Simulation summary

crystal & symmetry & system & functional & result \\
\hline
In$_4$ISe$_2$S & Cm & - & DFT (PBE) & average DOS within approximately ±0.2 eV of the Fermi level 0.511 states/eV per atom \\
alpha-magnesium sulfate & - & -1.5% biaxial strain in the (001) plane, other dimensions held & DFT (r2SCAN) & electron effective mass m* 0.49 m₀ \\